With r²SCAN, we obtain for Sr3W2O9 (space group R-3c) an average net Bader charge per Sr atom of 1.68 e, an average net Bader charge per W atom of 3.02 e and an average net Bader charge per O atom of -1.23 e.

With r²SCAN, we obtain for TlTh₂H₄ (space group I4/mcm) an imaginary dielectric function ε_2 (interband only) at 3 eV of 8.5 and an imaginary dielectric function ε_2 (interband only) at 5 eV of 11.

Calculations on OsNiLuSi₂ (space group I4̄m2) with r²SCAN yield an imaginary dielectric function ε_2 (interband only) at 0.5 eV of 31, an imaginary dielectric function ε_2 (interband only) at 0.75 eV of 32, an imaginary dielectric function ε_2 (interband only) at 1 eV of 33, an imaginary dielectric function ε_2 (interband only) at 1.25 eV of 29, an imaginary dielectric function ε_2 (interband only) at 1.5 eV of 23 and an imaginary dielectric function ε_2 (interband only) at 2 eV of 19.

Calculations on KBaCrCl6 (space group P-31c) with r2SCAN+U+rVV10 yield a calculated band gap of 3.0 eV.

Calculations on CoSrB (space group P4/nmm) with r2SCAN+rVV10 yield a closest Co–B contact distance of 1.97 Å and a closest Sr–B contact distance of 3.09 Å.

Calculations on BaSO₃ (space group P2₁/m) with r²SCAN yield a hole band mass in a direction inclined at 15° to [001] of 1.4 m_e, a m_h* (15° from a*) of 2.5 m_e and a hole effective mass along [010] of 7.3 m_e.

With r²SCAN, we obtain for Pt₃PdBa₂Ge₄ (space group P4̄m2) an average Bader volume per Ba atom of 23.6 Å3, an average Bader volume per Pd atom of 20.2 Å3, an average Bader volume per Pt atom of 24.3 Å3 and an average Bader volume per Ge atom of 17.2 Å3.

Calculations on Ra₂CuO₆H₆ (space group P2₁/c) with r²SCAN yield an E_above_hull of 0.0 meV atom⁻¹, a cohesive energy E_c of 4.10 eV atom⁻¹, a crystallographic density D_x of 5.89 g/cm3 and a SOC-corrected formation energy of -1.578 eV atom⁻¹.

Calculations on Ba6Te3Se2S (space group C2/m) with r2SCAN+rVV10 yield a n(Ba 5p) per atom summed over filled states of 6.0, a normalized first moment of the occupied Ba 5p projected density of states about the VBM of -12.39 eV, a n(Te 5s) per atom summed over filled states of 1.8, a normalized first moment of the occupied Te 5s projected density of states about the VBM of -9.15 eV, a n(Te 5p) per atom summed over filled states of 5.4 and a normalized first moment of the occupied Te 5p projected density of states about the VBM of -0.84 eV.

Calculations on AlZn₂AgO₄ (space group I4̄2m) with r²SCAN yield an electron effective mass m* of 0.28 m_e.

Calculations on Sc5Cu4Au (space group P4/mmm) with r²SCAN yield a CIELAB lightness L* of 67, a color coordinate a* of 9, a b* value of 12 and a CIE 1976 a,b chroma of 15.

With r2SCAN+rVV10, we obtain for Sn₄SrSe₈ (space group R3̄m) an average net Bader charge per Sr atom of 1.53 e, an average net Bader charge per Sn atom of 1.27 e and an average net Bader charge per Se atom of -0.82 e.

Calculations on AlCo₆Mn₅ (space group Cmmm) with r²SCAN yield a ρλ along the worst axis of 18.6 ×10⁻¹⁶ Ω m² and a degree of spin polarization of the current of 99 %.

Calculations on Ga₃Ca (space group P6₃/mmc) with r²SCAN yield an average net Bader charge per Ca atom of 1.35 e and an average net Bader charge per Ga atom of -0.45 e.

With r²SCAN, we obtain for Ir₁₂Mn₃Cr (space group P4/mmm) an unscreened plasma frequency of 4.97 eV, an rms electron group velocity at E_F of 3.99 ×10⁵ m/s, a product of resistivity and mean free path of 8.78 ×10⁻¹⁶ Ω m², a min. plasma freq. of 3.81 eV, a maximum Drude plasma frequency of 5.45 eV and a ρ × λ (best axis) of 7.34 ×10⁻¹⁶ Ω m².

Calculations on Na2LiInF6 (space group P21/c) with r²SCAN yield a hole effective mass at 7° from the normal to the ab plane of 11 m_e, a hole effective mass along [010] of 26 m_e and a hole effective mass m_h* at 7° from [100] of 43 m_e.